* gaseous InMe(CF3), name: methyl(trifluoromethyl)indium: B2GP-PLYP-D3(BJ)//ωB97X-D3(BJ) (remark: not checked against measurements) IE_v 7.85 eV, adiabatic ionization potential 6.76 eV, vertical electron affinity (VEA) 1.56 eV, adiabatic electron affinity E_ea 2.08 eV, vertical photodetachment energy of the anion 2.41 eV
* h-BN (P63/mmc), Ir on B's site: DFT-HSE06 ZPL position for hole capture by a center of charge -1 3.80 eV, E_rel (h⁺ capture at q = -1) 0.68 eV, mean phonon energy of the q → q + 1 hole-capture transition with q = -1 97 meV, lower limit of the Huang-Rhys parameter for hole capture at q = -1 7.1, classical activation barrier to radiationless hole capture at a centre of charge -1 3.55 eV, emission peak energy for radiative hole capture in charge state -1 3.11 eV
* a-SiO2 slab with 4.1 surface OH per nm², reaction O-[C2H6ClSi]* + MoCl5 → O-MoCl4* + [C2H6ClSi]Cl at a full inhibitor layer of dichlorodimethylsilane (bound by SiMe2Cl2 + H* → SiC2H6Cl* + HCl; 2.8 per nm²), lateral cell area: 1.45 nm²: r2SCAN+rVV10 (remark: an unconfirmed saddle; one patch of a glass that a learned potential made; the slab has a lower form) reacting Si–Cl bond distance at the saddle point 2.27 Å, reacting Mo–O bond distance at the saddle point 2.87 Å, reacting Si–O bond distance at the saddle point 1.83 Å, reacting Mo–Cl bond distance at the saddle point 2.44 Å
* m-HfO2(-111)-supported In_4 cluster (bare support), no reaction with the surface: r2SCAN+rVV10 (remark: this method missed its lab check) energy of the heaped or upright form less the flat-lying form 0.31 eV
* amorphous indium gallium zinc oxide with an atomic ratio of In:Ga:Zn = 10:1:1, O atom (bonded to 4 In; 3.26 Å from the defect) at an O vacancy (charge 0; the missing O was bonded to 4 In; nearest metals In at 1.9 Å, In at 2.1 Å, In at 2.3 Å, In at 2.3 Å and In at 3.4 Å): HSE06 on r2SCAN geometries (remark: such values missed their lab check; a learned potential made the glass) electric quadrupole coupling constant C_Q of the O-17 nucleus 1.58 MHz
* β-Si3N4(0001) surface with 6.0 NH2 and 6.0 NH groups per nm², etch step (*N)2SiF2 + NH3(g) → (*N)SiF2(NH2) + *NH (NH3 breaking the Si-N back bond; once the site has reacted with 1 HF; the site also has a dative bond to *NH2), lateral cell area of 1.50 nm²: r2SCAN+rVV10 (remark: this method missed its lab check on barriers; other bonds change too) transition-state energy relative to the final state, E_TS − E_FS 1.65 eV
* a 5-layer stack of MoS2 in AbA BaB AcA BaB AbA stacking, sites lettered from the bottom, anions in capitals: HSE06 on r2SCAN+rVV10 geometries (remark: not checked against measurements) ⟨φ⟩_2 − ⟨φ⟩_1 (layer averages of the electrostatic potential at the atoms, numbered from the lowest layer) 6.8 mV, ⟨φ⟩_3 − ⟨φ⟩_2 (layer averages of the electrostatic potential at the atoms, numbered from the lowest layer) -49.6 mV, ⟨φ⟩_4 − ⟨φ⟩_3 (layer averages of the electrostatic potential at the atoms, numbered from the lowest layer) 49.6 mV, ⟨φ⟩_5 − ⟨φ⟩_4 (layer averages of the electrostatic potential at the atoms, numbered from the lowest layer) -6.7 mV
* Rh(111) with adsorbed CH2CHCHC: rev-vdW-DF2 minimum adsorbate–surface C–Rh distance 1.96 Å, maximum C-C bond length within the adsorbate 1.47 Å, longest intra-adsorbate C-H bond length 1.10 Å
* O_i point defect near the interface of a-Al2O3 on a-InGaZnO4, distance to interface 1 = 1.5 Å, in a-InGaZnO4, CN(O) = 1 at q = +2, CN(Al) = 1 and CN(Ga) = 1 at q = -2: DFT-HSE06 (remark: one site in one model; includes a wider rearrangement of the stack; the defect moves or rebonds away from this site; not converged with the cell's size; its depth differs with its charge; this method missed its lab check) Hubbard U of the defect level, U_eff, with q = -1 as the middle charge state -2.64 eV
* H atom elimination from SiH(NSi2H6) upon gas-phase electron capture to leave the Si(NSi2H6)⁻ anion: r2SCAN-D4//ωB97X-D3(BJ) (remark: not checked against measurements) thermochemical threshold E_th(0 K) 1.97 eV
* clean ruthenium (0001) surface, reaction phenol → C6H5O* + H* (by C-H scission), lateral cell area: 1.01 nm²: r2SCAN+rVV10 C–H separation at the saddle point for the bond that breaks 1.67 Å, lower limit on the imaginary-mode wavenumber at the TS 890 cm⁻¹
* diamond cubic Si (Fd-3m), interstitial Re, charge 0, spin 1/2, about D2 symmetry, nucleus: Si with 4 Si at 2.35 to 2.39 Å and 1 Re at 2.72 Å, 2.72 Å from the atom with the most spin, mean of 2 alike, the higher in isotropic coupling's size of 2 such: PBEsol on HSE06 geometries (remark: not a gapped ground state in this method; sensitive to the k-mesh) Voronoi atomic spin population ρ 0.013 electrons
* wurtzite AlN (P6_3mc), complex of O replacing N and Ge replacing Al (O_N–Ge_Al), charge -2, Cs symmetry, atom: the defect's O, with 3 Al as neighbours: HSE06 at r2SCAN's lattice largest wavenumber from the one-atom partial Hessian (rest of the 72-site supercell frozen, one k-point) 619 cm⁻¹
* gaseous Hf(MeCp)2(OMe), name: methoxobis(methylcyclopentadienyl)hafnium: ωB97M-V without VV10//ωB97X-D3(BJ) (remark: not checked against measurements) average static electronic dipole polarizability 27.4 Å^3
* amorphous Ga-Zn oxide (Ga:Zn = 5:1), Ga atom (neighbours O at 1.83, 1.92 and 1.96 Å; H at 2.19 Å; nearest metal Ga at 2.87 Å; 1.34 Å from the defect) with the most spin in its sphere at an O vacancy holding one H (charge 0; as H on metal; the missing O was bonded to 3 Ga; nearest metals Ga at 1.3 Å, Ga at 1.7 Å, Ga at 2.8 Å, Ga at 3.3 Å and Ga at 3.5 Å): HSE06 on r2SCAN geometries (remark: not checked against measurements; a learned potential made the glass; this method's Ga and In couplings were 30 to 70% too small in two measured radicals; the isotropic part lacks core polarization; this form is never the stable one in HSE06) Fermi contact term of the ⁶⁹Ga nucleus 1761 MHz, smallest-magnitude principal component of the ⁶⁹Ga HFC tensor 1708 MHz, intermediate-magnitude principal value of the ⁶⁹Ga hyperfine tensor 1713 MHz, largest-magnitude principal component of the gallium-69 hyperfine interaction 1862 MHz
* threefold-coordinated Si atom (O_3≡Si•) near the interface of SiO2 on Si(001) (model 2), 2.6 Å into the amorphous SiO2 from interface 1, total charge +1, reaction: Si-H + H on an anion → bare Si + H2: HISS (remark: one path at one site in one model; the reactants have a lower arrangement; the same calculation in HSE06 missed its lab check) relative energy of the initial configuration (zero: isolated neutral dangling bond + gaseous H2 + hole at the top of the Si valence band) -1.15 eV
* BeTe (F-43m), slip by 1/2[1-10] on (111), glide-set plane: DFT-r2SCAN (remark: not checked against measurements) γ_us (normal and lateral relaxation) 841 mJ/m², position of the unstable stacking fault as a fraction of the slip vector (normal and lateral relaxation) 0.25
* a-Ga-Zn-O (cation ratio Ga:Zn = 1:2), O atom (bonded to 4 Zn at 1.94 to 2.03 Å), quenched, defect-free, sample ID 2: r2SCAN with semicore states (remark: such values missed their lab check; a learned potential made the glass) electric quadrupole coupling constant C_Q of the O-17 nucleus -1.96 MHz
* low-density non-crystalline InGaZnO4 (mass density 5.24 g/cm³), Ga atom (bonded to 4 O; 2.70 Å from the defect) at interstitial H (charge +1; as a hydroxyl; nearest metals In at 2.6 Å, Zn at 2.6 Å, Ga at 2.7 Å, In at 2.8 Å and Zn at 2.8 Å): DFT-r2SCAN (remark: such values missed their lab check; a learned potential made the glass; the sign means little, as η is near 1) nuclear quadrupole coupling constant C_Q of ⁷¹Ga 15.6 MHz, EFG tensor asymmetry 0.98
* zincblende ZnS (F-43m), complex of a H interstitial defect and Na replacing Zn (H_i–Na_Zn), charge 0, C3v symmetry, atom: the defect's Na, with 6 S, 1 H and 3 Zn as neighbours: DFT-r2SCAN largest wavenumber from the one-atom partial Hessian (rest of the lattice frozen) 279 cm⁻¹, Einstein wavenumber along the intermediate principal axis (all other atoms fixed) 278 cm⁻¹, ν̃_E (softest axis, all other atoms fixed) 163 cm⁻¹
* Ga2O3 (amorphous), O atom (bonded to 3 Ga; to 4 Ga without the defect; 3.82 Å from the defect) at an O vacancy holding one H (charge +1; as H on metal; the missing O was bonded to 3 Ga; nearest metals Ga at 1.8 Å, Ga at 1.8 Å, Ga at 2.6 Å, Ga at 3.1 Å and Ga at 3.4 Å): LAK on r2SCAN geometries (remark: such values missed their lab check; a learned potential made the glass) electric quadrupole coupling constant C_Q of the O-17 nucleus -3.04 MHz
* formation of MoO2* and NH3* from MoO2(NH3)* on the Mo/N-terminated (001) facet of β-phase Mo2N: RPBE//rev-vdW-DF2 (remark: this method puts whole depositions too far uphill; the program warned about an electronic state) ΔE of reaction with adsorbates at infinite separation -0.01 eV
* Al(CH3)Br(ads) → Al(CH3)(ads) + Br(ads) on Al-terminated Al3Ta(110): optB88-vdW//rev-vdW-DF2 (remark: this method puts whole depositions too far uphill) ΔE of reaction with adsorbates at infinite separation 0.41 eV
* gaseous RuI(CO), name: carbonyliodoruthenium: ωB97M-V//ωB97X-D3(BJ) (remark: a ground state's spin is unsure) proportion of I 5p character in the vertically ionised molecular orbital 80 %, proportion of Ru 4d character in the vertically ionised molecular orbital 14 %, rms radius of the orbital vacated by ionization without geometry relaxation 2.0 Å